r²SCAN gives Sr2Pd6CuGe (C2/m) a volume of 20.3 Å³/atom.